{"compound": "VMg2BiO6", "space_group": "Pnma", "method": "HSE06", "V/N [Å3/atom]": 13.3}